First-principles data

r2SCAN+rVV10 run on fluorinated m-ZrO2(-111) at 18.0 F/nm², etch step *ZrF4 + *O + HF(g) + HF(g) → *ZrF4-F + *O-H + HF(g) (HF splitting its H-F bond over ZrF4 and O, with a second HF as the proton's relay), site Zr initially bonded to O at 1.97, 1.99, 2.24 Å and F at 2.02, 2.07, 2.16, 2.36 Å, 1.33 nm² cell (remark: not checked against measurements; a better way to the gas may need less; the surface is metastable, as it has a lower form) finished: maximum energy increase from any state to any later state along the reaction path, counting desorption = 1.69 eV
HSE06 ΔSCF on r2SCAN+rVV10 geometries run on a-Ta2O5 functionalized with OH at 4.7 groups/nm², surface O atom (bonded to Ta, and to Zr of the adsorbate; 1.0 Å below the adsorbate-free surface's top heavy atom) beside the adsorbed product of the step O-Zr(C5H5)(NMe2)2* + H2O → O-Zr(C5H5)(NMe2)(OH)* + HNMe2 (earlier: ZrCp(NMe2)3 binds at O-H and loses NMe2 as HNMe2), areal coverage of 0.79 per square nanometer (remark: its lab check passed, but had no case like this; one small patch, and a learned potential made the glass; the surface is metastable, as it has a lower form; the product may have lower forms) finished: O 1s binding energy (referenced to the vacuum level of the adsorbate-free surface, calibrated to one measured line) = 534.63 eV, O 1s binding energy shift relative to the substrate peak = -0.68 eV
rev-vdW-DF2 run on bare α-Al2O3(0001), band of the symmetric N-C stretch of CH3 bonded to N (mixed with the rock of CH3 bonded to N; the higher in wavenumber of 2 such; one mode per cell) at the reacting site after the step SiMe2(NMe2)2 → SiMe2(NMe2)* + NMe2*, 1.4 nm² cell (remark: not checked against measurements; other bonds also changed, which the equation doesn't show; the product may have lower forms) finished: integrated IR absorption intensity per cell, polarised along the surface normal = 45 km/mol
rev-vdW-DF2 run on HfO2(-111) (monoclinic, hydroxylated, terminal OH 2.3/nm², bridging OH 2.3/nm²), band of the O-H stretch of hydrogen-bonded OH bonded to two Hf (one mode per cell) at the reacting site after the step O-H* + ZrCl4 → O-ZrCl3* + HCl, cell covering 1.3 square nanometres (remark: the product may have lower forms) finished: mean bond distance of the stretching bonds = 1.015 Å
transition-state theory on HSE06-D3(BJ)//r2SCAN+rVV10 with a ωB97M-V cluster correction run on hydroxylated α-cristobalite SiO2(101) (4.9 OH/nm², single silanols), etch step (*O)3Si(NH2) + H2O(g) → (*O)2Si(NH2)(OH) + *OH (H2O breaking the Si-O back bond), computational cell spanning 1.63 nm² in the surface plane (remark: r2SCAN+rVV10 missed its lab check on barriers) finished: log₁₀[k(25 °C)/s⁻¹] for reaction from the adsorbed complex = -17.5, log₁₀[k(250 °C)/s⁻¹] for reaction from the adsorbed complex = -4.7, log₁₀[k(600 °C)/s⁻¹] for reaction from the adsorbed complex = 2.1
HSE06 on r2SCAN geometries run on La-substituted InGaZnO4 (R3m, 11.1% of the Ga sublattice, 1.4×10²¹ cm⁻³), crystal with separate Ga and Zn layers, neutral dopants in a periodic supercell, undoped r2SCAN lattice parameters, without SOC (remark: not checked against measurements) finished: root-mean-square matrix element for electron scattering by dopants, multiplied by the cell volume, at wavevector transfer 0.73 Å⁻¹ and 1.51 eV from the band edge = 55 eV Å³
ωB97X-D3(BJ) run on the reactant complex of the gas-phase ligand exchange InH(CH3)2 + AlH3 → InH2(CH3) + AlH2(CH3), singlet finished: entropy with respect to the infinitely separated reactants (298 K, 1 bar) = -153.4 J/(mol K), In–Al distance for the extra bond between the two reactants = 2.76 Å, In-Al Mayer bond order (extra bond between the reactants) = 0.27, H–Al distance for the extra bond between the two reactants = 1.72 Å, H-Al Mayer bond order (extra bond between the reactants) = 0.60, q_Hirshfeld (first reactant fragment) = 0.13 e
r2SCAN+rVV10//rev-vdW-DF2 run on elementary step *SiH3CH3 → *SiH2CH3 + *H on tetragonal-phase MoSi2(110) with mixed Mo/Si termination (remark: not checked against measurements) finished: reaction energy with each species adsorbed separately = 0.13 eV
ωB97M-V/SMD//B3LYP-D4 run on wet-etch reaction in which aqueous OH⁻ breaks the Si-Si bond of silicon modeled as a Si(SiH3)2(OH)-SiH3 cluster, 4 additional explicit H₂O, etchant at 1 mol L⁻¹, associative reaction path (remark: this method missed its lab check) finished: free energy of the product complex with respect to the isolated reactants at 25 °C = -105.1 kJ mol⁻¹
GGA-PBEsol run on cobalt aluminide (CoAl) in Pm-3m, site-exchange disorder, degree of long-range order 0.00 on a scale from 0 (random) to 1 (ordered), ferromagnetic initial guess (remark: the lattice partly rebuilt itself on relaxing; a cell changed shape, which a film might not allow) finished: density of states at the Fermi level = 0.83 states/(eV atom), total energy per atom referenced to the perfect lattice = 0.367 eV per atom
HSE06 on r2SCAN geometries run on amorphous In-Ga-Zn-O (In:Ga:Zn = 3:2:1), Ga atom (bonded to 4 O; to 5 O without the defect; 3.60 Å from the defect) at an O vacancy (charge +2; the missing O was bonded to 1 In and 2 Ga; nearest metals In at 1.9 Å, Ga at 2.2 Å, Ga at 2.7 Å, Ga at 3.4 Å and Ga at 3.5 Å) (remark: such values missed their lab check; a learned potential made the glass; includes a lasting rearrangement of the glass) finished: gallium-71 quadrupolar coupling C_Q = -25.2 MHz
DD-PBE0 on HSE06 geometries run on wurtzite AlN in P63mc, B on Al's site next to a vacancy of N, charge +2, spin 1/2, about Cs symmetry, nucleus: N with 4 Al at 1.84 to 1.91 Å, 1.84 Å from the atom with the most spin, mean of 2 alike finished: ¹⁴N Fermi contact hyperfine constant = 6.54 MHz, ¹⁴N anisotropic hyperfine constant b (A∥ = a + 2b) = 1.62 MHz, e²Qq/h (¹⁴N) = 0.35 MHz, Voronoi spin population of the atom = 0.032 electrons